{"formula": "MnP-type nickel monosilicide", "sg": "#62", "xc": "PBE", "maximum first-shell bond length around nickel [Å]": 2.702}
{"formula": "PtNi5", "sg": "#65", "xc": "PBE", "maximum first-shell bond length around nickel [Å]": 2.583}
{"formula": "PtNi6CuAl8", "sg": "#47", "case": "uniaxial strain ε = -0.5% along [001]", "xc": "LDA", "maximum first-shell bond length around nickel [Å]": 2.473, "mean ε_trans [%]": 0.216}
{"formula": "Ru4CoNiAl6", "sg": "Cmmm", "case": "+1% biaxial strain in the (001) plane", "xc": "PBEsol", "maximum first-shell bond length around nickel [Å]": 2.966, "(001) out-of-plane strain [%]": -0.913}
{"formula": "Fe2PtNi", "sg": "Cmmm", "xc": "PBE", "maximum first-shell bond length around nickel [Å]": 2.647}
{"formula": "Hf2Ni3Si4", "sg": "Cmce", "case": "+1% biaxial strain in the (001) plane", "xc": "r2SCAN", "maximum first-shell bond length around nickel [Å]": 2.823, "(001) out-of-plane strain [%]": -0.669}
{"formula": "RuPdNi2Si4", "sg": "#6", "case": "uniaxial strain ε = +1.5% along [010]", "xc": "PBEsol", "maximum first-shell bond length around nickel [Å]": 2.449, "mean ε_trans [%]": -0.495}
{"formula": "Ni3B (trinickel boride)", "sg": "#62", "xc": "r2SCAN", "maximum first-shell bond length around nickel [Å]": 2.029}
{"formula": "Fe7Ni", "sg": "#12", "case": "uniaxial strain ε = -0.8% along [100]", "xc": "PBE", "maximum first-shell bond length around nickel [Å]": 2.483, "mean ε_trans [%]": 0.198}
{"formula": "Pd5NiGe3", "sg": "#38", "case": "-0.8% equibiaxial strain in (001)", "xc": "r2SCAN", "maximum first-shell bond length around nickel [Å]": 2.389, "(001) out-of-plane strain [%]": 1.037}
{"formula": "Co3NiSi8", "sg": "#47", "case": "+1% equibiaxial strain in (001)", "xc": "PBEsol", "maximum first-shell bond length around nickel [Å]": 2.339, "(001) out-of-plane strain [%]": -0.808}
{"formula": "MnCoPtNi", "sg": "#47", "case": "+4.5% equibiaxial strain in (001)", "xc": "PBE", "maximum first-shell bond length around nickel [Å]": 2.725, "(001) out-of-plane strain [%]": -4.348}
{"formula": "FeNiB2", "sg": "Pmc21", "xc": "PBE", "maximum first-shell bond length around nickel [Å]": 2.174}
{"formula": "Co2NiSi6", "sg": "#71", "case": "external pressure of 10 GPa", "xc": "PBE", "maximum first-shell bond length around nickel [Å]": 2.308, "volume change [%]": -5.014}
{"formula": "Ag2Ni3Sn2", "sg": "#12", "case": "-1.2% equibiaxial strain in (001)", "xc": "PBEsol", "maximum first-shell bond length around nickel [Å]": 2.716, "(001) out-of-plane strain [%]": 1.516}
{"formula": "CoNi3Ge4", "sg": "#6", "case": "uniaxial strain ε = -2% along [001]", "xc": "PBEsol", "maximum first-shell bond length around nickel [Å]": 2.754, "mean ε_trans [%]": 0.694}